Simulation summary

formula; symmetry; system; method; result
orthorhombic Al2In2P3Sb; Pmm2, orthorhombic; -; HISS+SOC; volume per atom 24.6 Å3/atom
monoclinic ZnSiPSb; Cc, monoclinic; under biaxial strain of +0.75% in the (001) plane; r2SCAN; "distance from silicon to the furthest atom in its first coordination sphere 2.581 Å; ε⊥ (normal to the (001) plane) -0.716 %"